| Formula | Symmetry | System | Method | Remark | Specific surface energy [J/m²] |
|---|---|---|---|---|---|
| (010)-oriented TiVS3 surface | P2_1/m | 9.7 Å thick film | BEEF-vdW | doubtful: it includes the strain energy of another functional's geometry | 0.78 |
| (10-10)-oriented Ti6BP2 surface | P-62m | 5.6 Å thick film | GGA-PBEsol | - | 2.53 |
| (100)-oriented BaNiRuGe2 surface | I-4m2 | 6.1 Å thick film | GGA-PBEsol | - | 1.29 |
| (101)-oriented delta′-dititanium nitride surface | I4_1/amd | 14.9 Å thick film | HSE | doubtful: it includes the strain energy of another functional's geometry | 2.68 |